Computed values

Pt2Al3 [P-3m1], interstitial Al (Al_i) by PBEsol + transition-state theory with r²SCAN vibrations (remark: the same calculation in r2SCAN missed its lab check on diffusion in compounds) -> log10 D_defect (cm²/s) at 300 °C, in-plane (⊥ c) -10.9
amorphous SiN:H containing 20 at.% hydrogen (modeled as Si44N62H26), one Kr atom by transition-state theory on PBE0-D3(BJ) on r²SCAN+rVV10 geometries (remark: not checked against measurements; the glass is a bond-switching model; uncertain by an order of magnitude or more; a real film may be far more permeable) -> log10 of the permeation coefficient in mol/(m·s·Pa) (low-pressure limit, 25 °C, median of 5 cells) -81.7, log10 of the permeation coefficient in mol/(m·s·Pa) (low-pressure limit, 200 °C, median of 5 cells) -56.9, log10 of the permeation coefficient in mol/(m·s·Pa) (low-pressure limit, 400 °C, median of 5 cells) -44.4